Computed values

## atomic Ru adsorbed on Ru(10-15)
rev-vdW-DF2 results
net Bader charge on the adsorbate: -0.06 e
work function change on adsorption (one adsorbate per 1.35 nm²): -0.06 eV
highest harmonic wavenumber of the adsorbate: 194 cm-1